At the LAK with a full core hole on r2SCAN geometries level, an O atom (neighbours Ga at 1.89 Å (which has 4 O), Ga at 1.90 Å (4 O), In at 2.28 Å (6 O)) in amorphous form of InGaZnO4 (defect-free, melt-quenched sample 5, broadened by 1 eV, energy scale aligned to the experimental peak of ZnO) (remark: such values missed their lab check; a learned potential made the glass) shows an onset of the O K-edge absorption (where the cross-section reaches 0.25 Mb) of 532.36 eV, a centroid of the O K-edge absorption (over 528 to 548 eV) of 538.41 eV, a peak energy of the O K-edge absorption (1st of 3 peaks) of 534.6 eV, a peak energy of the O K-edge absorption (2nd of 3 peaks) of 538.2 eV and a peak energy of the O K-edge absorption (3rd of 3 peaks) of 545.8 eV.